single Sb adatom at a close-packed step of Al(100)
functional: r²SCAN+rVV10
distance to the nearest Al atom (at the step's foot): 2.80 Å
magnitude of its Hirshfeld spin moment (at the step's foot): 0.00 μB